First-principles data

Ga₅P₄As [Cm], (010) surface, 5.8 Å film by GGA-PBEsol -> ⟨d_NN⟩ 2.347 Å, extent of the slab's atomic coordinates along the surface normal 4.485 Å, minimum nearest-neighbour distance 2.320 Å
tetrataenite (NiFe), (110) surface, 7.0 Å film by GGA-PBEsol -> ⟨d_NN⟩ 2.432 Å, extent of the slab's atomic coordinates along the surface normal 5.214 Å, minimum nearest-neighbour distance 2.424 Å
TaVN₂ [Imm2], (100) surface, 7.1 Å film by GGA-PBEsol -> ⟨d_NN⟩ 2.041 Å, extent of the slab's atomic coordinates along the surface normal 5.632 Å, minimum nearest-neighbour distance 1.955 Å
InGaMgO₄ [R3m], (112̄0) surface, 6.8 Å film by GGA-PBE -> ⟨d_NN⟩ 1.968 Å, extent of the slab's atomic coordinates along the surface normal 5.301 Å, minimum nearest-neighbour distance 1.869 Å
SrBi2O6 [P-31m], (11-20) surface, 8.4 Å film by r2SCAN meta-GGA -> ⟨d_NN⟩ 2.104 Å, extent of the slab's atomic coordinates along the surface normal 7.556 Å, minimum nearest-neighbour distance 1.957 Å
NiRu [R3̄m], (112̄0) surface, 6.6 Å film by GGA-PBE -> ⟨d_NN⟩ 2.486 Å, extent of the slab's atomic coordinates along the surface normal 4.990 Å, minimum nearest-neighbour distance 2.457 Å
NbC, (001) slab, about 11 Å thick, with Ta for the outermost Nb by GGA-PBE -> ⟨d_NN⟩ 2.178 Å, thickness between the outermost atoms 9.105 Å, distance from a substituent to the closest unsubstituted atom of the slab 2.094 Å
HfVN₂ [P6̄m2], (112̄0) surface, 3.6 Å film by GGA-PBEsol -> ⟨d_NN⟩ 1.975 Å, extent of the slab's atomic coordinates along the surface normal 2.308 Å, minimum nearest-neighbour distance 1.956 Å